Formula & Symmetry & Case & Theory & Remark & Result \\
\hline
glassy Hf2Si2O5N2 & - & one triplet O2 molecule, at one cell's lowest site, centred 2.63 Å from the nearest atom of the undisturbed glass, closest contact O to O 2.66 Å, at rest & r²SCAN+rVV10 & a learned potential made the glass; the search can miss sites where the gas takes an electron or reacts & harmonic wavenumber ν̃ of the highest-frequency guest mode in a rigid glass matrix 1620 cm⁻¹; 2nd highest harmonic frequency of the guest (host atoms fixed) 200 cm⁻¹; 3rd highest harmonic vibrational wavenumber of the guest in the rigid glass 150 cm⁻¹; harmonic wavenumber ν̃ of the 4th highest guest mode in a rigid glass matrix 110 cm⁻¹; harmonic wavenumber ν̃ of the 5th highest guest mode in a rigid glass matrix 90 cm⁻¹; harmonic wavenumber ν̃ of the 6th highest guest mode in a rigid glass matrix 50 cm⁻¹ \\
the reaction H2* → 2 H* on Si-terminated tetragonal WSi2(112) precovered with 9.6 H per nm² & - & 1.24 nm² cell & harmonic transition-state theory on optB88-vdW//rev-vdW-DF2 & the same calculation in rev-vdW-DF2 missed its lab check on clean surfaces' barriers & log10 of the forward rate coefficient in s⁻¹ at 200 °C -5.2; log10 of the forward rate coefficient in s⁻¹ at 300 °C -2.8; log10 of the forward rate coefficient in s⁻¹ at 400 °C -1.0; log10 of the reactive sticking coefficient at 300 °C, neglecting site blocking by the layer -13.6 \\
gas-phase conversion of Ir(acac) into IrH(acac)(CH3) by oxidative addition of CH4 & - & acac: acetylacetonate & ωB97M-V//ωB97X-D3(BJ) & this method missed its lab check on activation energies & TS enthalpy at 298 K relative to separated reactants (singlet pathway, step 2 of 2) -79.7 kJ mol⁻¹ \\
diamond cubic Si & Fd-3m & C on Si's site next to Te on Si's site, charge +1, spin 1/2, about C3v symmetry, nucleus: Si with 4 Si at 2.35 to 2.36 Å, 5.51 Å from the atom with the most spin, mean of 3 alike & HSE06 & sensitive to the k-mesh; the isotropic part lacks core polarization & ²⁹Si isotropic hyperfine coupling constant -11.2 MHz; anisotropic HF interaction constant b for ²⁹Si (defined by A∥ = a + 2b) -1.68 MHz \\
gas-phase dissociative ionization e⁻ + Te(NH2)(NHtBu) → Te(NH2)⁺ + NHtBu + 2 e⁻ & - & - & CCSD(T)//ωB97X-D3(BJ) & not checked against measurements; a ground state's spin is unsure & thermochemical reaction threshold ΔE(0 K) 10.34 eV \\
O vacancy close to the Si(001)/Al2O3 interface & - & 2.3 Å into the amorphous Al2O3 from interface 2, the lower (001) face of Si against Al2O3, at a site bonded to 3 Al & r2SCAN & one site in one model; one charge is only metastable; the glass itself may hold the carrier; includes a wider rearrangement of the stack; the same calculation in HSE06 missed its lab check & +1/0 trap level above the silicon valence band edge 0.97 eV \\
Na and Ga co-doped wurtzite ZnO (8.33% and 8.33% of cation sites, respectively) & - & stress-free, one quasi-random Zn40Na4Ga4O48 cell, uniform polarization reversal through the layered hexagonal structure & PBEsol & the same calculation in r2SCAN+rVV10 missed its lab check; real films switch at far lower fields & intrinsic coercive field from max. dE/dP along the path, forward switching 16.4 MV/cm; E_c,int from the path's maximum slope, backward direction 15.6 MV/cm \\
OH-terminated 4H-SiC(0001) (one OH per surface Si) & - & reaction O-H* + SiH3(NiPr2) → O-SiH3* + HNiPr2 (first ligand exchange), 0.98 nm² cell & HSE06-D3(BJ)//r²SCAN+rVV10 & r2SCAN+rVV10 missed its lab check on barriers; a higher saddle may lie on the way; a lower path may exist; on the hexagonally stacked one of this polytype's two terraces & forward reaction barrier from the adsorbed state 0.68 eV; relative energy of the transition state (zero = separated reactants) 0.13 eV \\
SiO2/Si(110) interface & - & Si dangling bond (backed by two O and one Si) with added NH2 (charge 0; 1.7 Å into the amorphous SiO2 from the interface; nearest its centre are N at 0.3 Å, H at 1.1 Å and H at 1.1 Å) in a stack & PBEsol on HSE06 geometries & atoms' shifts narrowly missed their lab check; one small model of the interface & O 1s ΔBE due to the defect (initial state, single atom, r = 4.3 Å from the defect centre) 0.06 eV \\
Ni2Al3 (11-20) & No. 164 & D513 structure, 16.0 Å slab, relaxed in the 1×1 cell, cut between atomic planes 2.00 Å apart, with Ni and Al outermost on both sides, for the Al atom 2.01 Å below the outermost atom & r2SCAN & - & outward displacement from the ideal bulk position 0.03 Å; lateral displacement relative to the bulk-terminated position 0.00 Å; QTAIM atomic charge 1.75 e; minimum Al-Ni distance 2.431 Å \\
Mo on the Al site at the Σ3 (111)[1-10] symmetric tilt grain boundary of CsCl-type NiAl & - & 1.76 solute atoms per nm² & LAK + Landauer transport & the same calculation in r2SCAN missed its lab check on pure metals' clean boundaries; may not be converged & additional specific resistance due to the solute 0.59 fΩ m²; specific resistance 1.31 fΩ m²; mean electron reflection probability 58.5 %; area-normalised Landauer conductance, G/A 0.4474 ×10¹⁵ S/m² \\
beta-gallium oxide & - & complex formed by a zirconium atom occupying a gallium lattice site and a lithium atom occupying a gallium lattice site, charge +1, spin 1, on the Ga site with 4 O at a mean 1.84 Å and the Ga site with 6 O at a mean 2.00 Å, about C1 symmetry, nucleus: O with 3 Ga at 1.86 to 2.00 Å, 4.95 Å from the atom with the most spin & HSE06 & - & p-orbital spin population in the atom's PAW sphere 0.105 electrons \\